Computed values

## L12 MnPt3 (Pm-3m), at p = 6 GPa
DFT (LDA) results
net spin moment: 1.01 μ_B/atom
lab value: MnPt3 (Cu3Au type, Pm-3m) at ambient pressure: saturation moment per atom 1.03 μB (77 K)

## tetragonal RhCo (P4/mmm)
DFT-PBEsol results
net spin moment: 1.07 μ_B/atom

## hexagonal VMnFe4 (P6_3mc)
DFT-PBEsol results
remark: doubtful
net spin moment: 1.16 μ_B/atom

## CrIr3 (Pm-3m)
DFT-PBE results
net spin moment: 0.31 μ_B/atom